- uncovered Cu(111) compared with a SiOCH surrogate, methylated amorphous SiO₂ carrying 2.8 Si-bound CH₃ and 1.4 OH per nm², initial uptake of bis(ethylcyclopentadienyl)ruthenium after the inhibitor (dimethylamino)trimethylsilane (100 Pa; a layer with a one-molecule gap in each cell wherever it stays, which leaves SiOCH with none), at 10 Pa precursor: transition-state theory on rev-vdW-DF2//r2SCAN+rVV10 (no better than guessing on published processes) (remark: this method missed its lab check on sticking probabilities; first steps on ideal surfaces, not a film's selectivity; one patch of a glass that a learned potential made; the limits are for a further step that takes 1 s or no time; the slab may have a lower form; this approach missed its lab check on selectivity; uptake on Cu(111) may be too high; uptake on SiOCH may be too high) lower estimate of log10 of the relative uptake rate, Cu(111) vs. SiOCH, at T = 150 °C 12.1, lower estimate of log10 of the relative uptake rate, Cu(111) vs. SiOCH, at T = 250 °C 11.2, lower estimate of log10 of the relative uptake rate, Cu(111) vs. SiOCH, at T = 350 °C 8.9, upper limit of log10 of the uptake rate on Cu(111) over that on SiOCH at 150 °C 17.2, upper limit of log10 of the uptake rate on Cu(111) over that on SiOCH at 250 °C 13.0, upper limit of log10 of the uptake rate on Cu(111) over that on SiOCH at 350 °C 10.4